First-principles data

## NiLiF₄ in Cmmm, no. 65
r²SCAN results
maximum local spin moment: 0.900 μ_B

## ordered Zr₀.₅Ti₀.₅SeTe, free-standing 2D crystal, +1.5% biaxial strain in its plane
r²SCAN results
remark: doubtful
E_strain: 4.182 meV atom⁻¹

## CoFeB₂ in Pmn2₁, no. 31
MACE-MPA-0 (machine-learned potential) results
cell volume per atom: 8 Å³ per atom

## AlLuGa₂O₆ in R3, no. 146
GGA-PBEsol results
cell volume per atom: 10 Å³ per atom

## LiNa₂S₃ in Amm2, no. 38, +1% biaxial strain in the (001) plane
GGA-PBE results
effective mass of electrons: 0.35 m0

## PbGe in F-43m
GGA-PBEsol results
incompressibility: 42 GPa

## W₂CAl in R-3m, no. 166
r²SCAN results
electronic density of states near the Fermi level (within about 0.2 eV): 0.615 states/eV per atom
Fermi velocity averaged over the Fermi surface: 3.798 10⁵ m/s

## TaNb2CN2 in Imm2
GGA-PBEsol results
electronic density of states near the Fermi level (within about 0.2 eV): 0.365 states/eV per atom

## Ga4Te3Se in P-3m1, P-3m1 order with 17% unlike pairs
PBE+D4 results
remark: doubtful: it includes the strain energy of another functional's geometry
relative energy E_rel (reference: P3m1 ordering): 1.181 meV atom⁻¹

## GeAsSe, free-standing 2D crystal, +3% biaxial strain in its plane
GGA-PBEsol results
electron affinity χ: 4.1 eV

## ordered ZnGe₀.₅Si₀.₅N₂ in Pc, no. 7, +0.5% biaxial strain in the (100) plane
GGA-PBE results
hole conductivity effective mass (directional harmonic mean): 0.698 m0
E_strain: 0.523 meV atom⁻¹
mean biaxial stress (tension positive): 1.992 GPa

## ordered NiGe₀.₂₅Si₀.₇₅ in R3, no. 146, -2.4% biaxial strain in the (0001) plane
r²SCAN results
electronic density of states near the Fermi level (within about 0.2 eV): 0.343 states/eV per atom
E_strain: 12.05 meV atom⁻¹
mean biaxial stress (tension positive): -7.146 GPa

## HfIn₂MgO₆ in P-3m1, no. 164, +0.75% uniaxial strain along [11-20]
GGA-PBEsol results
effective mass of electrons: 0.30 m0

## ordered Cd₀.₇₅Mg₀.₂₅Se₀.₇₅Te₀.₂₅ in P3m1, no. 156
GGA-PBEsol results
effective mass of electrons: 0.08 m0

## ordered Sc₀.₆In₀.₄N in Immm, no. 71, at 10 GPa
rev-vdW-DF2 results
computed minimum vertical band gap: 1.049 eV

## NiCoFe₂ in P4/mmm, no. 123, +0.5% biaxial strain in the (001) plane
PW91 results
remark: doubtful
cell volume per atom: 11 Å³ per atom